Calculated properties

one W atom on a free-standing 1H-MoSe₂ sheet missing one complete MoSe_6 trigonal prism, where it lands, in a periodic sheet of 74 atoms by r2SCAN+rVV10 → top filled electronic level, measured from the vacuum level on the side where the atom sits -5.37 eV, ε_LUMO relative to E_vac on the atom's side -4.71 eV